free-standing α-PbO2-type (Pbcn) TiO2(001) slab with 6 cation layers, indexed on a 4.5 × 5.5 × 4.9 Å cell, 2×1 cell, with 2 HF taken up on each face per 50 Å² cell | r2SCAN+rVV10 (remark: not checked against measurements) | average bond length in cation layer 1 from the surface (averaged over both surfaces): 1.893 Å | average bond length in cation layer 2 from the surface (averaged over both surfaces): 1.936 Å | average bond length in cation layer 3 from the surface (averaged over both surfaces): 1.940 Å
isolated (100)-oriented AlN film with 6 cation layers, taken from the body-centred tetragonal P42/mnm structure, indexed on a 5.3 × 5.3 × 3.1 Å cell, 2×1 cell, with 2 HF taken up on each face per 33 Å² cell | r2SCAN+rVV10 (remark: not checked against measurements) | average bond length in cation layer 1 from the surface (averaged over both surfaces): 1.851 Å | average bond length in cation layer 2 from the surface (averaged over both surfaces): 1.886 Å | average bond length in cation layer 3 from the surface (averaged over both surfaces): 1.884 Å